splitting of SiF3-OSi(OH)3 (model cluster for SiO2) at its Si–O bond by the OH⁻ anion together with the N(CH3)4⁺ cation in aqueous medium, with 3 extra water molecules treated explicitly, 1 mol L⁻¹ preassembled etchant, via an associative pathway by PBE0-D3(BJ)/SMD//B3LYP-D4 (remark: this method missed its lab check; the vibrations don't confirm a saddle) → TS4 Gibbs energy ΔG referenced to the separate reactants at 25 °C (Si–O bond rupture) -30.7 kJ/mol
cleavage of the Si-N bond in Si(NHSiH3)2F-NHSiH3 (Si3N4 cluster model) by aqueous HF in the presence of HCl, with 3 extra water molecules treated explicitly, 1 mol L⁻¹ preassembled etchant, via an associative pathway by ωB97M-V/C-PCM//B3LYP-D4 (remark: this method missed its lab check; in ωB97M-V/SMD it lies below a neighboring minimum, so is no barrier from that side) → relative Gibbs energy of TS4 (hydrogen transfer, 25 °C, separated reactants taken as zero) -36.0 kJ/mol
aqueous cleavage of the Si-N bond of Si(NH2)2(OH)-NHSiH3 (a cluster model of silicon nitride) by acetic acid, extra explicit waters: 3, etchant: 1 M, mechanism: associative by LC-ωPBE-D3(BJ)/SMD//B3LYP-D4 (remark: this method missed its lab check) → ΔG(TS4) vs. separated reactants (Si-O formation, 25 °C) 1.0 kJ/mol, G(INT4, adduct) − G(separated reactants) at 25 °C -29.2 kJ/mol, free energy of the fifth transition state (hydrogen transfer) with respect to the isolated reactants at 25 °C 5.1 kJ/mol, ΔG(INT5, adduct) at 25 °C relative to separated reactants 2.5 kJ/mol, Gibbs energy of the sixth transition state relative to the separated reactants (H transfer, 25 °C) 7.1 kJ/mol, relative free energy ΔG of the adduct intermediate Int6 at 25 °C with the separated reactants taken as zero 2.8 kJ/mol
cleavage of the Ge–Ge bond in Ge(GeH3)F2-GeH3 (Ge cluster model) by F⁻ in aqueous solution, extra explicit waters: 3, etchant: 1 M, mechanism: associative by r2SCAN-D4/SMD//B3LYP-D4 (remark: this method missed its lab check) → relative Gibbs energy of TS4 (hydrogen transfer, 25 °C, separated reactants taken as zero) 95.3 kJ/mol, Gibbs free energy change from the separated reactants to the product complex at 25 °C -11.0 kJ/mol
H3PO4-promoted Si–N hydrolysis of the silicon nitride model cluster SiF3-N(SiH3)2 in water, extra explicit waters: 3, etchant: 1 M, mechanism: associative by r2SCAN-D4/SMD//B3LYP-D4 (remark: this method missed its lab check) → TS4 Gibbs energy ΔG referenced to the separate reactants at 25 °C (Si–N bond rupture) 10.3 kJ/mol, Gibbs free energy change from the separated reactants to the product complex at 25 °C -16.6 kJ/mol
aqueous Si-O scission with HF2⁻ as the etching species (SiF3-OSi(OH)3 cluster for SiO2), extra explicit waters: 3, etchant: 1 M, mechanism: associative by DLPNO-CCSD(T)/CBS//B3LYP-D4 plus ωB97M-V/SMD solvation (remark: this method missed its lab check) → TS4 Gibbs energy ΔG referenced to the separate reactants at 25 °C (Si–O bond rupture) -25.6 kJ/mol, Gibbs free energy change from the separated reactants to the product complex at 25 °C -49.6 kJ/mol
aqueous Si-O scission with H2F3⁻ as the etching species (SiF3-OSi(OH)3 cluster for SiO2), extra explicit waters: 3, etchant: 1 M, mechanism: associative by LC-ωPBE-D3(BJ)/SMD//B3LYP-D4 (remark: this method missed its lab check) → G_TS4 − ΣG(isolated reactants) at 25 °C (cleavage of the Si–O bond and transfer of H) -14.1 kJ/mol, Gibbs free energy change from the separated reactants to the product complex at 25 °C -52.9 kJ/mol
H3PO4-induced splitting of the Si–N bond in a water-solvated silicon nitride cluster (Si(NH2)2F-NHSiH3), 1 further explicit water, etchant at 1 mol/L, associative path by ωB97M-V/SMD//B3LYP-D4 (remark: this method missed its lab check; in ωB97M-V/SMD it lies below a neighboring minimum, so is no barrier from that side) → relative Gibbs energy of TS4 (hydrogen transfer, 25 °C, separated reactants taken as zero) -73.1 kJ/mol, free energy of the fifth transition state (hydrogen transfer) with respect to the isolated reactants at 25 °C -77.2 kJ/mol
aqueous cleavage of the Si-N bond of Si(NH2)2(OH)-NHSiH3 (a cluster model of silicon nitride) by NH2OH (by its O), extra explicit waters: 3, etchant: 1 M, mechanism: associative by PBE0-D3(BJ)/SMD//B3LYP-D4 (remark: this method missed its lab check) → TS4 Gibbs energy ΔG referenced to the separate reactants at 25 °C (Si–N bond rupture) 39.6 kJ/mol, Gibbs free energy change from the separated reactants to the product complex at 25 °C -25.0 kJ/mol
oxidation of the Ga–As bond in the GaAs cluster model GaCl2(H2O)-AsH2 by Br2 in aqueous solution, reactants plus 3 explicit H2O, etchant conc. 1 M, multistep oxidative route by ωB97M-V/SMD//B3LYP-D4 (remark: this method missed its lab check; includes the metal's uptake of water; the metal may hold too few waters) → Gibbs energy of the fourth transition state relative to the separated reactants (Ga-Br forms and As-Br breaks, 25 °C) -112.3 kJ/mol, Gibbs energy of the fourth intermediate relative to the separated reactants (with the bond whole and a new group other than water on the metal after the oxidant has split, 25 °C) -119.9 kJ/mol, Gibbs energy of the fifth intermediate relative to the separated reactants (with the bond whole and a new group other than water on the metal after the oxidant has split, 25 °C) -144.1 kJ/mol, Gibbs energy of the sixth transition state relative to the separated reactants (As-Br forms and H transfer, 25 °C) -119.0 kJ/mol, Gibbs energy of the sixth intermediate relative to the separated reactants (with the bond whole and a new group other than water on the metal after the oxidant has split, 25 °C) -147.7 kJ/mol, Gibbs energy of the seventh transition state relative to the separated reactants (Ga-As breaks, 25 °C) -130.5 kJ/mol
aqueous cleavage of the Si-N bond of Si(SiH3)(NH2)2-NHSiH3 (a cluster model of silicon-rich nitride) by acid hydrolysis with H3O⁺, extra explicit waters: 3, etchant: 1 M, mechanism: associative by r2SCAN-D4/SMD//B3LYP-D4 (remark: this method missed its lab check; no saddle was found, so a constrained structure stands in for it) → TS4 Gibbs energy ΔG referenced to the separate reactants at 25 °C (Si–N bond rupture) -34.9 kJ/mol
aqueous Si-O scission with OH⁻ as the etching species (SiF3-OSi(OH)2F cluster for SiO2), extra explicit waters: 3, etchant: 1 M, mechanism: associative by ωB97M-V/C-PCM//B3LYP-D4 (remark: this method missed its lab check) → Gibbs energy of the fourth transition state relative to the separated reactants (Si-O breaks and 3 H transfers, 25 °C) -25.1 kJ/mol, Gibbs free energy change from the separated reactants to the product complex at 25 °C -94.5 kJ/mol
cleavage of the Si-N bond in Si(NH2)3-N(SiH3)2 (Si3N4 cluster model) by aqueous HF in the presence of H3PO4, with 3 extra water molecules treated explicitly, 1 mol L⁻¹ preassembled etchant, via an associative pathway by r2SCAN-D4/SMD//B3LYP-D4 (remark: this method missed its lab check) → relative Gibbs energy of TS4 (hydrogen transfer, 25 °C, separated reactants taken as zero) -92.7 kJ/mol, G(INT4, adduct) − G(separated reactants) at 25 °C -92.8 kJ/mol, Gibbs free energy of the fifth transition state (Si–N bond cleavage) relative to the separated reactants at 25 °C -78.8 kJ/mol, Gibbs free energy change from the separated reactants to the product complex at 25 °C -134.4 kJ/mol
cleavage of the Si-N bond in SiF3-NHSiH3 (Si3N4 cluster model) by aqueous HF in the presence of H3PO4, with 3 extra water molecules treated explicitly, 1 mol L⁻¹ preassembled etchant, via an associative pathway by PBE0-D3(BJ)/SMD//B3LYP-D4 (remark: this method missed its lab check; no saddle was found, so a constrained structure stands in for it) → TS4 Gibbs energy ΔG referenced to the separate reactants at 25 °C (Si–N bond rupture) -2.8 kJ/mol
Si–N bond-breaking reaction between HF2⁻ and a cluster mimicking silicon nitride (Si(NH2)2F-NHSiH3) under aqueous conditions, extra explicit waters: 6, etchant: 1 M, mechanism: associative by ωB97M-V/SMD//B3LYP-D4 (remark: this method missed its lab check) → TS4 Gibbs energy ΔG referenced to the separate reactants at 25 °C (Si–N bond rupture) 15.5 kJ/mol, Gibbs free energy change from the separated reactants to the product complex at 25 °C -59.1 kJ/mol
Si–N bond-breaking reaction between HF2⁻ and a cluster mimicking silicon nitride (Si(NH2)3-NHSiH3) under aqueous conditions, extra explicit waters: 3, etchant: 1 M, mechanism: associative by PBE0-D3(BJ)/SMD//B3LYP-D4 (remark: this method missed its lab check) → TS4 Gibbs energy ΔG referenced to the separate reactants at 25 °C (Si–N bond rupture) 17.2 kJ/mol, Gibbs free energy change from the separated reactants to the product complex at 25 °C -21.6 kJ/mol